We ran r2SCAN meta-GGA on Si: silicon with 3 O and 1 H added, in charge state +1, structure 23d2fc and found that its energy relative to the starting structure is -0.84 eV.